InAlN2 (P3m1), neutral N vacancy (next to 3 Al and 1 In), 36-atom cell, from the pure elements by r²SCAN+D3(BJ) (remark: doubtful: it includes the strain energy of another functional's geometry) => formation energy 4.54 eV
BiPtCuS3 (P2_12_12_1), (001) slab, d_slab = 18.7 Å by HISS => electron affinity (EA) 4.02 eV
FeCuCa2O3Se (P4/nmm) by HSE (remark: doubtful) => calculated energy band gap 1.11 eV
4H-GeC, neutral Cu_i, 32-atom host supercell, Ge-rich regime by MACE-MPA-0 (machine-learned potential) => formation energy 3.90 eV
Pt6NiZn2 (Fmmm) by GGA-PBEsol (remark: without LO-TO splitting) => ω_max(Γ) 237 cm⁻¹
La2Si2O7 (C2/m) by HSE => calculated energy band gap 6.27 eV
TcKCl3 (Cc), neutral Tc_i, pure-element reservoirs, 40-atom supercell by PET-OMat-S (machine-learned potential) => formation energy 2.73 eV
Al5Ni2Rh2Ir (R3m), Si_Al (next to 1 Ir, 1 Ni and 6 Rh), doped with 5% silicon by r²SCAN => average DOS within approximately ±0.4 eV of the Fermi level 0.386 states/eV per atom
ordered CuSn0.75Si0.25P2 (C2) by GGA-PBEsol => cell volume per atom 19.9 Å^3/atom
Au3Ni (I4/mmm), Pd_Au (site 3 of 3), doped with 16.7% palladium by GGA-PBEsol => average DOS within approximately ±0.4 eV of the Fermi level 1.272 states/eV per atom
Zn3SbI3 (Pm), neutral Zn_Sb, simulation box of 28 atoms by GGA-PBEsol (remark: doubtful) => total spin magnetic moment of the cell 0.302 Bohr magnetons, maximum atom-resolved spin moment 0.026 Bohr magnetons
Ta4TiTl3 (Cmmm) by GGA-PBEsol => calculated energy band gap 0.00 eV
Pt2ZrSr (P4/mmm), (110) slab, d_slab = 12.0 Å by HSE => vacuum work function 2.94 eV
Cu5Pt3 (Cmmm) by r²SCAN+SOC => average DOS within approximately ±0.4 eV of the Fermi level 0.651 states/eV per atom
L12 Ni3Pt (Pm-3m), Bi_Ni, 1 out of 24 by r²SCAN (remark: doubtful) => ΔE_sub 1.47 eV
NiRuTa2Si2 (R3m), neutral Si_Ni, pure-element reservoirs, 24-atom supercell by GGA-PBEsol => formation energy 3.74 eV
PbF3 (Fm-3m), (001) slab, d_slab = 18.0 Å by r²SCAN => electron affinity (EA) 5.95 eV
ZnRhCa (Pnma), (010) slab, d_slab = 13.1 Å by r²SCAN => average DOS within approximately ±0.2 eV of the Fermi level 0.408 states/eV per atom
Sc5Si2Sb (Fmmm), neutral Si_Sb, simulation box of 32 atoms by MS-B86bl => average DOS within approximately ±0.4 eV of the Fermi level 1.106 states/eV per atom
W3Ta3B4 (Cm), Cl_B (site 1 of 3), 1 out of 12 by HSE => ΔE_sub 6.20 eV
BaSrCaFeO6 (F-43m) by r²SCAN => average DOS within approximately ±0.4 eV of the Fermi level 0.372 states/eV per atom, spin polarisation in the vicinity of the Fermi level -85.76 %, maximum atom-resolved spin moment 2.395 Bohr magnetons
ordered Mg0.5Zn0.5Se (Pmc2_1), P_Se (site 2 of 2), 1 out of 16 by r²SCAN+D3(BJ) => total spin magnetic moment of the cell 1 Bohr magnetons, maximum atom-resolved spin moment 0.385 Bohr magnetons
W3NbSe5Te3 (P3m1), Br_Se (site 3 of 5), 1 out of 15 by HSE (remark: doubtful: it includes the strain energy of another functional's geometry) => ΔE_sub 1.85 eV
InGa2Al5N8 (Pmm2), neutral N vacancy (site 2 of 6), 32-atom cell by HSE => calculated energy gap between occupied and unoccupied states 0.000 eV